According to HSE06 on r²SCAN geometries, a Zn atom (bonded to 4 O; 3.50 Å from the defect) at an O vacancy holding one H (charge +1; as H on metal; the missing O was bonded to 1 Ga and 3 Zn; nearest metals Zn at 1.7 Å, Zn at 1.8 Å, Zn at 2.6 Å, Ga at 3.2 Å and Ga at 3.2 Å) in amorphous Ga-Zn-O with Ga:Zn = 1:1 (remark: such values missed their lab check; a learned potential made the glass; includes a lasting rearrangement of the glass) has a C_Q (e²qQ/h) of ⁶⁷Zn of 20.7 MHz.

At the DFT (r2SCAN) level, a Zn atom (bonded to 4 O; 3.96 Å from the defect) at interstitial H (charge -1; as H on metal; nearest metals Ga at 1.6 Å, Zn at 1.8 Å, Ga at 3.0 Å, Ga at 3.3 Å and Zn at 3.4 Å) in non-crystalline In–Ga–Zn oxide with [In]:[Ga]:[Zn] = 1:3:2 (remark: such values missed their lab check; a learned potential made the glass; usually not the lowest form at this charge) shows a C_Q (e²qQ/h) of ⁶⁷Zn of 51.4 MHz and an electric field gradient asymmetry parameter of 0.34.

At the LAK on r²SCAN geometries level, a Zn atom (bonded to 4 O; 3.59 Å from the defect) at interstitial H (charge -1; as H on metal; nearest metals Zn at 1.7 Å, In at 1.8 Å, In at 2.4 Å, In at 3.1 Å and Zn at 3.6 Å) in amorphous In-Ga-Zn oxide (In:Ga:Zn = 2:1:2) (remark: such values missed their lab check; a learned potential made the glass; usually not the lowest form at this charge) shows a C_Q (e²qQ/h) of ⁶⁷Zn of -23.7 MHz.

At the HSE06 on r²SCAN geometries level, a Zn atom (with a share of the trapped electrons; neighbours O at 1.93, 2.01 and 2.13 Å; nearest metal Zn at 2.66 Å; 1.6 Å from the defect) at an O vacancy (charge 0; the missing O was bonded to 1 In and 3 Zn; nearest metals Zn at 1.6 Å, Zn at 1.7 Å, In at 2.2 Å, Zn at 2.6 Å and Zn at 3.1 Å) in amorphous In-Zn-O with In:Zn = 1:5 (remark: such values missed their lab check; a learned potential made the glass) shows a C_Q (e²qQ/h) of ⁶⁷Zn of -17.4 MHz and an electric field gradient asymmetry parameter of 0.69.

At the HSE06 on r²SCAN geometries level, a Zn atom (bonded to 4 O at 1.89 to 2.06 Å) in non-crystalline In–Ga–Zn oxide with [In]:[Ga]:[Zn] = 3:1:2 (quenched, defect-free, sample ID 1) (remark: such values missed their lab check; a learned potential made the glass) shows a C_Q (e²qQ/h) of ⁶⁷Zn of -14.2 MHz.

At the HSE06 on r²SCAN geometries level, a Zn atom (bonded to 4 O at 1.89 to 2.02 Å) in low-density non-crystalline InGaZnO4 (mass density 5.24 g/cm³) (quenched, defect-free, sample ID 3) (remark: such values missed their lab check; a learned potential made the glass) shows a C_Q (e²qQ/h) of ⁶⁷Zn of 22.5 MHz.

According to HSE06 on r²SCAN geometries, a Zn atom (bonded to 5 O; 2.57 Å from the defect) at interstitial H (charge -1; as a hydroxyl; nearest metals Ga at 2.4 Å, Zn at 2.5 Å, Zn at 2.5 Å, Zn at 2.6 Å and Zn at 3.0 Å) in amorphous Ga-Zn-O with Ga:Zn = 1:2 (remark: such values missed their lab check; a learned potential made the glass; it may ionize in a larger cell; metals trap two of the electrons, and in HSE06 such forms are almost never as stable as charge +1) has a C_Q (e²qQ/h) of ⁶⁷Zn of 24.0 MHz.

At the LAK on r²SCAN geometries level, a Zn atom (bonded to 4 O at 1.91 to 2.09 Å) in non-crystalline In–Ga–Zn oxide with [In]:[Ga]:[Zn] = 2:2:1 (quenched, defect-free, sample ID 3) (remark: such values missed their lab check; a learned potential made the glass) shows a C_Q (e²qQ/h) of ⁶⁷Zn of 28.9 MHz.

According to HSE06 on r²SCAN geometries, a Zn atom (neighbours O at 1.95, 1.98 and 2.12 Å; H at 1.63 Å; nearest metal In at 2.95 Å; 1.63 Å from the defect) at an O vacancy holding one H (charge +1; as H on metal; the missing O was bonded to 1 In and 3 Zn; nearest metals Zn at 1.9 Å, Zn at 2.0 Å, Zn at 2.1 Å, Zn at 2.7 Å and In at 3.0 Å) in amorphous In-Zn oxide (In:Zn = 1:1) (remark: such values missed their lab check; a learned potential made the glass; includes a lasting rearrangement of the glass) has a C_Q (e²qQ/h) of ⁶⁷Zn of 26.1 MHz and an electric field gradient asymmetry parameter of 0.74.

According to LAK on r²SCAN geometries, a Zn atom (bonded to 4 O; 3.30 Å from the defect) at an O vacancy holding two H (charge 0; as two H on metals; the missing O was bonded to 1 In, 1 Ga and 2 Zn; nearest metals In at 1.9 Å, Ga at 2.0 Å, Zn at 2.1 Å, Zn at 2.2 Å and Zn at 3.6 Å) in amorphous In-Ga-Zn oxide (In:Ga:Zn = 2:1:1) (remark: such values missed their lab check; a learned potential made the glass) has a C_Q (e²qQ/h) of ⁶⁷Zn of 18.0 MHz.

At the DFT (r2SCAN) level, a Zn atom (bonded to 4 O; 2.58 Å from the defect) at interstitial H (charge +1; as a hydroxyl; nearest metals Zn at 2.4 Å, Zn at 2.6 Å, Zn at 2.6 Å, In at 2.7 Å and In at 2.8 Å) in amorphous In-Zn-O with In:Zn = 1:2 (remark: such values missed their lab check; a learned potential made the glass) shows a C_Q (e²qQ/h) of ⁶⁷Zn of 18.8 MHz and an electric field gradient asymmetry parameter of 0.83.

According to DFT (r2SCAN), a Zn atom (bonded to 4 O at 1.89 to 2.00 Å) in non-crystalline In–Ga–Zn oxide with [In]:[Ga]:[Zn] = 1:2:1 (quenched, defect-free, sample ID 2) (remark: such values missed their lab check; a learned potential made the glass; the sign means little, as η is near 1) has a C_Q (e²qQ/h) of ⁶⁷Zn of -12.0 MHz and an electric field gradient asymmetry parameter of 0.96.